Calculated properties

Crystal  Symmetry  System  Theory  Remark  Result
monoclinic scandium oxyfluoride  P2_1/c  -  the RPA on formation and cohesion (on r2SCAN's orbitals)  -  RPA formation energy -4.03 eV per atom; atomisation energy per atom within the random phase approximation (RPA) 6.40 eV per atom
Ra2BiAlO6  Fm-3m  -  r2SCAN  -  density 9.27 g/cm^3; signed distance to the hull of all other phases (positive above) 87 meV per atom; cohesion energy 4.91 eV per atom
Li4Pm2TlAl  R-3m  -  r2SCAN  -  bulk modulus K 45 GPa
Cu3VO3  C2/m  -  r2SCAN+U  the magnetic order is undecided  magnetization M 0.14 Bohr magnetons per atom
CrTa8Nb7S8  P4mm  -  r2SCAN+rVV10  -  bulk modulus K 102 GPa
TaRhCu  Pnma  (203) surface plane  r2SCAN  -  surface formation energy 2.61 J/m2
ZnCrF4  P3  -  r2SCAN+U  -  density 4.42 g/cm^3; signed distance to the hull of all other phases (positive above) 48 meV per atom; N(EF) 0.08 per eV per atom
zinc-blende lithium iodide  -  type: rock salt  the RPA on a second structure type (on r2SCAN's orbitals)  -  relative energy of the rocksalt phase in the random-phase approximation 11 meV per atom; magnitude of the RPA total-energy difference relative to the rocksalt (B1) phase 11 meV per atom